compound; case; functional; remark; d(Rh–O) at the transition state for the bond being cleaved [Å]; C–O distance in the transition state, forming bond [Å]; magnitude of the imaginary frequency at the transition state in the rigid-slab approximation [cm^-1]; q_ads(TS), net Bader charge [e]; zero-point vibrational energy correction to the forward reaction barrier [eV]
reaction Rh(hfac)(CO)2* + O* → Rh(CO)2* + CF3C(O)2CHC(CF3)O* on Rh(111) precovered with 7.6 O per nm²; 1.57 nm² cell, hfac: hexafluoroacetylacetonate; rev-vdW-DF2; "the layer has a lower arrangement that the search missed; the layer rearranges into a higher form than its reference, and a lower one may exist; the search may have missed a lower arrangement of the layer; the barrier may be too low, as DFT didn't follow the whole path; DFT didn't follow the whole path"; 2.15; 1.36; 45; -1.16; -0.07